Calculated properties

crystal & case & theory & remark & energy of the segregated solute minus that of the solute on an interstitial site in bulk Ir [eV] \\
\hline
N-doped Σ3 (111)[1$\bar{1}$0] symmetric tilt grain boundary of fcc Ir & substituting for Ir 1.9 Å from the boundary plane, one solute atom per 0.77 nm² & DFT (r2SCAN) & this method missed its lab check; the solute relaxes over 1 Å off that site & 0.79 \\